According to r²SCAN+rVV10//rev-vdW-DF2, CH3CH(CH3)OH* → CH3CH(CH2)OH* + H* on Rh(111) precovered with 9.9 F/nm² (1.01 nm² cell) (remark: the same calculation in rev-vdW-DF2 missed its lab check on clean surfaces' barriers; the slab's lower magnetic state isn't used) has a barrier height from the adsorbed reactant to the transition state of 0.78 eV and a change in apparent activation energy relative to the clean surface, both measured from the gas phase of -0.69 eV.